Computed values

Compound	Space group	System	Theory	Remark	Result
low-cristobalite SiO2(101) (single-silanol coverage: 4.9 nm⁻²)	-	band of the free O-H stretch of weakly hydrogen-bonded OH2 bonded to Y (one mode per cell) at the reacting site after the step Y-O-H* + HfCl4 → Y-O-HfCl3* + HCl (earlier: YCp3 binds at O-H and loses Cp as CpH, then H2O replaces the grafted group's Cp with OH, releasing CpH (twice)), 1.6 nm² cell	DFT-PBEsol	not checked against measurements; another conformer than in r2SCAN+rVV10; one OH had gained or lost an atom beforehand, which the equation doesn't show; the product may have lower forms	out-of-plane IR intensity per cell 62 km/mol
clean Si0.5Ge0.5(100)-p(2×2) with buckled dimers	-	O atom (in OH; bonded to H, and to Si and Ge of the surface) of reacted H2O2 (split into OH (on Ge and Si) and OH (on Si)), coverage 0.82 per nm²	HSE06 ΔSCF on r²SCAN+rVV10 geometries	not checked against measurements; one random arrangement of the alloy; other products may be lower	O 1s binding energy shift relative to the O atom bonded to H and O in gas-phase H2O2 -2.88 eV
aqueous [Ce(C5H8NO2)(H2O)7]²⁺ ion	-	tricapped trigonal prismatic, doublet, ligand bound by 1 amine N and 1 carboxyl O; ligand, in any protonation state: L-prolinate	ωB97M-V/SMD//B3LYP-D4 with no outer waters	-	highest occupied molecular orbital (HOMO) energy -8.884 eV; LUMO level (possibly a diffuse orbital) 0.293 eV; solvation free energy (continuum model) -991.2 kJ mol⁻¹; molecular dipole moment referenced to the center of mass 19.02 D
gaseous VCl3(SMe)	-	name: trichloro(methanethiolato)vanadium	CCSD(T)//ωB97X-D3(BJ)	not checked against measurements; spin-contaminated	E(neutral) − E(anion) at the anion's equilibrium geometry 4.00 eV
O vacancy with added NH near the interface of Al2O3 on Al0.25Ga0.75N(0001)	-	0.8 Å into the amorphous Al2O3 from interface 1, the Ga face, (0001), of Al0.25Ga0.75N against Al2O3	hybrid DFT (HSE06)	one site in one model; a metastable level; the glass itself may hold the carrier; this method missed its lab check	Et − Ev (+1/0), Al0.25Ga0.75N 0.26 eV
a shorted capacitor of polar (Pca21) ZrO2 (001) between Ir(110) electrodes	-	8 cation planes thick, fcc Ir strained to fit the film, abrupt single-domain model, polarization counted from cubic fluorite, polarized from bottom to top, with one O moved from the film's outermost layer into the electrode at the top interface, one per 80 Å², neutral cell	r²SCAN+rVV10	not checked against measurements; an electrode reconstructed; the defect may be spread over several sites	distance of the closest zirconium atom from the vacancy site in the optimised geometry 1.80 Å; distance of the closest oxygen atom from the vacancy site in the optimised geometry 2.17 Å; distance of the closest iridium atom from the vacancy site in the optimised geometry 1.65 Å; distance of the migrated O to its nearest Ir in the relaxed structure 2.05 Å
RhAl (CsCl prototype), Σ3 (111)[1-10] symmetric tilt grain boundary, Zr on Rh site	-	substituting on the most open Rh site, one solute atom per 0.61 nm²	DFT (r2SCAN)	not checked against measurements	energy of the segregated solute minus that of the solute on a substitutional site in bulk RhAl -2.45 eV
amorphous Ga-Zn oxide (Ga:Zn = 1:5)	-	Zn atom (bonded to 4 O; 4.00 Å from the defect) at an O vacancy holding one H (charge -1; as H on metal; the missing O was bonded to 4 Zn; nearest metals Zn at 1.9 Å, Zn at 2.0 Å, Zn at 2.1 Å, Zn at 2.2 Å and Zn at 3.4 Å)	DFT (r2SCAN)	not checked against measurements; a learned potential made the glass; it may ionize in a larger cell; metals trap two of the electrons, and in HSE06 such forms are almost never as stable as charge +1; without the cell's charged background, about 0.2 eV higher per unit of positive charge; with the core hole its sign may differ	initial-state chemical shift of the Zn 1s binding energy from its mean in the defect-free film -0.03 eV; change in the atom's initial-state Zn 1s binding energy on introducing the defect -0.01 eV
zinc-blende ZnS	F-43m, no. 216	Al interstitial defect	DFT (r2SCAN)	this charge state isn't settled	aluminum Bader net charge at a total defect charge of -1 1.63 e
methanol adsorbed on clean NiO(100)	-	coverage 0.73 per nm², intact	HSE06-D3//r²SCAN+rVV10	not checked against measurements; no Hubbard U	E_slab+ads − E_slab − E_ads,free -0.73 eV
a regular Ga-O bond near the interface of amorphous SiO2 on β-Ga2O3(-201)	-	0.0 Å into the β-Ga2O3 from interface 1, total charge 0, reaction: Ga-O + HF → Ga-F + H-O	hybrid DFT (HSE06)	one path at one site in one model; may include a change elsewhere in the stack; not checked against measurements	energy of reaction (final minus initial state) 0.17 eV
hydroxylated monoclinic HfO2(001), with 7.6 bridging OH per nm², then modified (OH replaced by Br: 5.7 per nm²)	-	recoil ejection of HfBr from the surface, kick along the outward normal to the group HfBr as a whole with ligands that it shared with its neighbours, which has 4 Hf-O, 1 Hf-Br and 1 Br-Hf bonds to the surface and whose Hf lies 2.67 Å below the highest atom, 1.06 nm² cell at 0 K, one trajectory after a recoil of 15.82 eV, the departing fragment being the kicked atoms with any ligands that hung on them, less any that have broken away	r²SCAN molecular dynamics	may be off, as the trajectory didn't conserve energy well	out-of-plane kinetic energy of the departing fragment at 167.8 fs 1.88 eV; out-of-plane kinetic energy of the departing fragment at 214.3 fs 1.27 eV; out-of-plane kinetic energy of the departing fragment at 274.3 fs 0.76 eV; out-of-plane kinetic energy of the departing fragment at 332.8 fs 0.84 eV; out-of-plane kinetic energy of the departing fragment at 424.3 fs 0.64 eV; out-of-plane kinetic energy of the departing fragment at 487.3 fs 0.56 eV
SiH2CH3 adsorbed on (112)-oriented, Si-terminated tetragonal WSi2 after prior adsorption of 18.5 W atoms/nm²	-	1.24 nm² cell	rev-vdW-DF2	an adsorbed state may be short-lived; the layer is metastable	sum of net atomic Bader charges over the adsorbate -0.58 e; change in work function due to adsorption -0.14 eV; highest-frequency harmonic mode of the adsorbate 3028 cm⁻¹
Si grain-boundary diffusion in the (11-21)[1-100] symmetric tilt GB of HCP Ru	-	-	RPBE	the same calculation in r2SCAN missed its lab check	segregation energy relative to the most stable site in bulk Ru (negative = favourable) -0.71 eV
the reaction Co(acac)3* + O* → Co(CH3C(O)CHC(CH2)O)(acac)2* + OH* on Co(0001)	-	acac: acetylacetonate	rev-vdW-DF2	this method missed its lab check; the barrier may be far too high, as the path may not begin at the reactant's lowest pose; only an estimate, as no saddle converged	Ea relative to separately adsorbed reactants 1.04 eV
reactant complex (RC) for the insertion reaction RuCl2(CO)3 + SiCl2 → Ru(SiCl3)Cl(CO)3 in the gas phase	-	singlet	PW6B95-D3(BJ)//ωB97X-D3(BJ)	not checked against measurements	enthalpy at 298 K with respect to the infinitely separated reactants -136.8 kJ mol⁻¹